{"formula": "reduced-density amorphous InGaZnO4 (ρ = 5.53 g cm⁻³)", "case": "In atom (bonded to 6 O at 2.12 to 2.24 Å), no defects, quench #3", "xc": "HSE06 on r2SCAN geometries", "remark": "such values missed their lab check, which had only other elements; a learned potential made the glass", "¹¹⁵In nuclear quadrupole coupling constant (C_Q) [MHz]": -129}
{"formula": "gas-phase dissociative ionization e⁻ + Al(acac)3 → Al(acac)2⁺ + acac + 2 e⁻", "case": "acac: acetylacetonato", "xc": "ωB97M-V//ωB97X-D3(BJ)", "remark": "not checked against measurements", "thermodynamic energy threshold E_thr at 0 K [eV]": 9.06}
{"formula": "isolated P⁰–Se⁰ atom pair", "case": "lowest state found, referenced to the free atoms", "xc": "scalar-relativistic r2SCAN", "remark": "not checked against measurements", "V(r = 1.1 Å) [eV]": 58.79, "V(r = 1.2 Å) [eV]": 37.35, "V(r = 1.3 Å) [eV]": 22.45, "V(r = 1.4 Å) [eV]": 12.32, "V(r = 1.5 Å) [eV]": 5.624, "V(r = 1.6 Å) [eV]": 1.329}
{"formula": "Pt", "sg": "Fm-3m", "case": "in shear on (111) along [1-10], other stresses relaxed", "xc": "r2SCAN meta-GGA", "remark": "a lower, probably false magnetic state was set aside; so low a stress is rough, and there may be a later peak; sensitive to the electronic smearing", "true shear stress at a shear strain of 7% [GPa]": 1.01}
{"formula": "interstitial C segregated to the tetragonal WSi2(110)/TiN(111) interface with Ti termination of the TiN", "case": "area per solute 0.71 nm², supercell with 4:9 surface cells, rotation angle 0.2°, in-plane strains in TiN of 1.2% and 0.4%", "xc": "RPBE", "remark": "not checked against measurements; an idealized interface, with no sites tried inside the TiN", "E_seg at the most stable site, relative to a bulk WSi2 interstitial site (negative = bound) [eV]": -3.39}
{"formula": "α-AlF3(01-12) with one added AlF3 unit", "case": "reaction Al(NMe2)* + F* + Ga(NMe2)3(g) → Al(NMe2)2* + GaF(NMe2)2(g) at the added Al atom (originally bonded to 5 F), 1.92 nm² cell", "xc": "r2SCAN+rVV10", "remark": "not checked against measurements", "energy change on ligand uptake [eV]": 0.11}
{"formula": "the aqueous equilibrium [CeF6]²⁻ + F⁻ ⇌ [CeF7]³⁻", "xc": "ωB97M-V/SMD//B3LYP-D4 with no outer waters", "remark": "this method missed its lab check; the method's mean absolute error on like measurements is 8.1 log units", "log₁₀ K_bind (25 °C)": 1.1, "standard reaction Gibbs energy at 25 °C [kJ/mol]": -6.4}
{"formula": "Ge-O bond cleavage in Ge(OH)3-OH by HF in aqueous solution", "case": "microsolvated by 3 extra waters, 1 mol/L etchant, associative route", "xc": "PBE0-D3(BJ)/SMD//B3LYP-D4", "remark": "this method missed its lab check", "G(reactant complex) − G(separated reactants) at 25 °C [kJ/mol]": 16.6, "free energy of TS1 with respect to the isolated reactants at 25 °C (Ge–F formation with 2 H transfers) [kJ/mol]": 39.1, "Gibbs free energy of the first intermediate (adduct) relative to the separated reactants at 25 °C [kJ/mol]": 18.5, "ΔG(separated reactants → adduct Int2) at 25 °C [kJ/mol]": 10.7, "ΔG(INT3, adduct) vs. separated reactants at 25 °C [kJ/mol]": 6.0, "G_rel of the 3rd TS (Ge-O bond-breaking step, T = 25 °C, zero at isolated reactants) [kJ/mol]": 22.4}
{"formula": "amorphous In-Ga-Zn-O (In:Ga:Zn = 1:3:6)", "case": "Zn atom (neighbours O at 1.89, 1.96 and 1.97 Å; nearest metal Zn at 2.58 Å; 1.96 Å from the defect) at an O vacancy holding one H (charge 0; as H on metal; the missing O was bonded to 4 Zn; nearest metals Zn at 2.0 Å, Zn at 2.0 Å, Zn at 2.0 Å, Zn at 2.2 Å and Zn at 3.2 Å)", "xc": "HSE06 on r2SCAN geometries", "remark": "a learned potential made the glass; it may ionize in a larger cell; this form is never the stable one in HSE06", "s-channel spin population in the atom's projector augmented-wave sphere [electrons]": 0.063, "p-orbital spin population in the atom's PAW sphere [electrons]": 0.056, "d contribution to the atomic spin moment inside the PAW sphere [electrons]": 0.010}
{"formula": "interfacial F at coincident Mo(001)/TiN(001)", "case": "most compressed Mo site substituted (one solute per 0.79 nm²), 8:9 commensurate cells, misorientation 45°, TiN strains -0.7% and -0.7%", "xc": "r2SCAN meta-GGA", "remark": "not checked against measurements; an idealized interface, with no sites tried inside the TiN; the solute relaxes over 1 Å off that site", "segregation energy relative to a substitutional site in bulk Mo (negative = favorable segregation) [eV]": -2.86}
{"formula": "O_i in an a-Al2O3 stack with TaN(001) electrodes on both sides", "case": "1.9 Å from the outermost atomic plane of the electrode at interface 1, 8.0×10¹³ cm⁻²", "xc": "DFT (PBEsol)", "remark": "one site in one model; not checked against measurements", "defect formation energy at the electrode Fermi level, referenced to O2 molecules [eV]": -5.11}
{"formula": "bare Co(0001)", "case": "reaction Ru(dmbd)(CO)3 → Ru(CO)3* + dmbd* (Ru(dmbd)(CO)3 = tricarbonyl(2,3-dimethylbutadiene)ruthenium), 0.84 nm² cell", "xc": "r2SCAN+rVV10", "remark": "not checked against measurements", "reaction energy from the separated reactants to the adsorbed products [eV]": -3.05}
{"formula": "electron-impact cracking of GeHFCl2 gas to GeHFCl⁺ + Cl + 2e⁻", "xc": "r2SCAN-D4//ωB97X-D3(BJ)", "remark": "not checked against measurements", "thermodynamic energy threshold E_thr at 0 K [eV]": 12.60}
{"formula": "N/RhSi(011) with Si termination (MnP-type, b < a < c setting)", "case": "surface cell area 1.58 nm²", "xc": "RPBE//rev-vdW-DF2", "remark": "not checked against measurements; the surface itself rearranges", "adlayer formation energy per adsorbate at 10.1/nm², with gas-phase N2 as the reference state [eV]": 0.94}
{"formula": "solution-phase reaction HF + [SiF3(OH)3]²⁻ → H2O + [SiF4(OH)2]²⁻ (solvent: water)", "xc": "r2SCAN-D4/SMD//B3LYP-D4 with 12 explicit outer waters", "remark": "not checked against measurements, and ωB97M-V/SMD's mean absolute error on binding constants is 1.8 log units", "log10 equilibrium constant (25 °C)": 5.0}
{"formula": "anatase-phase TiO2/HfO2 superlattice with (100) interfaces", "case": "1 and 1 cation planes in turn, stress-free, space group P21/m, the ideal anatase cell's axes", "xc": "PBEsol on r2SCAN+rVV10 geometries", "remark": "not checked against measurements", "a-axis Born effective charge averaged over the Hf atoms [e]": 5.12, "mean Hf BEC along b [e]": 5.17, "mean Born effective charge Z*_cc of Hf [e]": 5.53, "a-axis Born effective charge averaged over the Ti atoms [e]": 5.83, "mean Ti BEC along b [e]": 6.15, "mean Born effective charge Z*_cc of Ti [e]": 4.84}
{"formula": "initially bare rutile TiO2(110), after adsorbing 3.5 HCl per nm²", "case": "1.15 nm² cell", "xc": "r2SCAN+rVV10", "remark": "a rebuilt layer, which a real surface needn't reach; sensitive to the slab's thickness", "mean Bader charge of added H bonded to 1 O [e]": 0.63, "average H–O bond length of added H bonded to 1 O [Å]": 0.979}
{"formula": "metal-ferroelectric-metal stack of (001)-oriented P4mm PbTiO3 and Pt(001) electrodes at zero bias", "case": "21 cation planes thick, ending in TiO2, fcc Pt strained to fit the film, abrupt single-domain model", "xc": "LDA on r2SCAN+rVV10 geometries", "remark": "not checked against measurements; a band edge may be pinned at the Fermi level", "E_z in the film (+z along the out-of-plane polarization) [MV/cm]": -1.1}
{"formula": "amorphous In-Ga-O with In:Ga = 3:1", "case": "O atom (bonded to 1 In and 2 Ga; to 2 In and 2 Ga without the defect; 2.85 Å from the defect) at interstitial H (charge -1; as H on metal; nearest metals Ga at 1.5 Å, In at 2.3 Å, In at 2.5 Å, In at 3.3 Å and Ga at 3.4 Å)", "xc": "r2SCAN meta-GGA", "remark": "such values missed their lab check; a learned potential made the glass; usually not the lowest form at this charge; includes a lasting rearrangement of the glass", "nuclear quadrupole coupling constant C_Q of ¹⁷O [MHz]": 4.61, "quadrupolar asymmetry parameter η_Q": 0.49}
{"formula": "the Al vacancy on Al-terminated L12 Al3Zr(110)", "case": "ideal cut, lowest-energy termination", "xc": "PBEsol + transition-state theory with r2SCAN vibrations", "remark": "the same calculation in r2SCAN missed its lab check on pure metals' adatoms", "decimal logarithm of the defect diffusivity in cm²/s for surface migration along [001] at 300 °C": -10.4, "lg(δD) for surface mass transport parallel to [001], δD in cm³/s, T = 100 °C, stoichiometric crystal": -28.8, "lg(δD) for surface mass transport parallel to [001], δD in cm³/s, T = 300 °C, stoichiometric crystal": -22.2, "lg(δD) for surface mass transport parallel to [001], δD in cm³/s, T = 400 °C, stoichiometric crystal": -20.4}
{"formula": "bare W(110)", "case": "ordered monolayer of the phosphonic acid C6H6F9O3P (R-PO(OH)2 → RPO3H* + ½ H2, R = 1H,1H,2H,2H-perfluorohexyl)", "xc": "optB88-vdW on rev-vdW-DF2 geometries", "remark": "not checked against measurements; a small difference, which magnifies errors", "energy change per molecule added on taking the packing density from 2.36 to 2.83 per nm² (negative if energy is released) [eV]": -3.5, "energy change per molecule added on taking the packing density from 2.83 to 3.54 per nm² (negative if energy is released) [eV]": -3.7}
{"formula": "the gas-phase reaction Hf(NH2)3(NMe2) → Hf(NH2)2(NMe2) + NH2", "xc": "a collision-limit estimate on r2SCAN-D4//PBE0-D3(BJ)", "remark": "not checked against measurements; a structure keeps a stray imaginary mode", "log₁₀ of the upper-bound high-pressure-limit rate coefficient in s⁻¹ at 200 °C": -27.8, "log₁₀ of the upper-bound high-pressure-limit rate coefficient in s⁻¹ at 300 °C": -19.9, "log₁₀ of the upper-bound high-pressure-limit rate coefficient in s⁻¹ at 400 °C": -14.3}
{"formula": "XeF2 adsorbed on an amorphous Si3N4 surface carrying 4.3 NH2 and 4.3 NH groups per nm²", "case": "molecularly adsorbed at 0.86 per nm²", "xc": "ωB97M-V//r2SCAN+rVV10", "remark": "not checked against measurements; one small patch, and a learned potential made the glass; the surface is metastable, as it has a lower form; at best metastable, as a reacted form is lower in r2SCAN+rVV10", "electronic adsorption energy ΔE_ads, exothermic negative [eV]": -0.52}
{"formula": "CH3CH(CH3)NCHCNC(CH2)CH3/Ni(111)", "xc": "rev-vdW-DF2", "remark": "this method missed its lab check", "energy of formation from CH4(g), NH3(g) and H2(g) [eV]": 6.91}